First-principles data

diamond cubic Si (Fd-3m), aluminum-aluminum pair (AlSi–AlSi), total magnetization (μB): 1 for q = -1, 0 for q = -2 by DD-r2SCAN (remark: the pair isn't bound at some charges; such values missed their lab check) => emission FWHM at 0 K for hole capture in charge state -2 0.17 eV
ordered Hf0.5Zr0.5O2 (Pc), hafnium-site gold (AuHf), total magnetization (μB): 0 for q = -3, 1 for q = -4 by r2SCAN (remark: it has rearranged away from the named sites; one charge is never the lowest (negative U); the host also self-traps holes; such values missed their lab check) => emission FWHM at 0 K for hole capture in charge state -4 0.44 eV
wurtzite AlN, aluminum-site strontium (SrAl), total magnetization (μB): 2 for q = +1, 1 for q = 0 by r2SCAN (remark: such values missed their lab check) => full width at half maximum of the emission band at 0 K for electron capture at charge +1 0.38 eV
sinoite (Si2N2O), oxygen-site fluorine (FO), total magnetization (μB): 1 for q = 0, 0 for q = -1, metastable minimum for q = -1 by r2SCAN (remark: one charge is never the lowest (negative U); such values missed their lab check) => emission FWHM at 0 K for hole capture in charge state -1 0.64 eV
4H-SiC (P63mc), Ge on Si's site next to a vacancy of C, on the hexagonal site of Si and the quasi-cubic site of C, net spin 1 μB at charge -1 and 0 μB at charge -2 by r2SCAN (remark: such values missed their lab check) => emission FWHM at 0 K for hole capture in charge state -2 0.33 eV
hexagonal La2O3 (P-3m1), lanthanum-site nickel (NiLa), total magnetization (μB): 3 for q = 0, 2 for q = -1 by DD-r2SCAN (remark: such values missed their lab check) => full width at half maximum of the emission band at 0 K for electron capture at charge 0 0.61 eV
wurtzite GaN (P63mc), Zn on Ga's site next to a vacancy of Ga, net spin 2 μB at charge -2 and 1 μB at charge -3, in a metastable form at charge -3 by r2SCAN (remark: the pair isn't bound at some charges; such values missed their lab check) => emission FWHM at 0 K for hole capture in charge state -3 0.30 eV
sapphire (Al2O3), aluminum-site tantalum (TaAl), total magnetization (μB): 1 for q = -3, 0 for q = -4, metastable minimum for q = -3 by DD-r2SCAN (remark: one charge is never the lowest (negative U); an unsure charge correction; such values missed their lab check) => emission FWHM at 0 K for hole capture in charge state -4 0.66 eV
baddeleyite-type HfO2, silicon-carbon pair (SiHf–CO), 4-fold Hf-coordinated O site, mean distance 2.20 Å, total magnetic moment 0 μB for q = +2 and 1 μB for q = +1, metastable configuration for q = +2 by DD-r2SCAN (remark: it has rearranged away from the named sites; one charge is never the lowest (negative U); such values missed their lab check) => full width at half maximum of the emission band at 0 K for electron capture at charge +2 0.56 eV
rutile GeO2 (P42/mnm), Ag on Ge's site, net spin 0 μB at charge +1 and 1 μB at charge 0, in a metastable form at charge +1 by HSE06 (remark: such values missed their lab check) => full width at half maximum of the emission band at 0 K for electron capture at charge +1 0.63 eV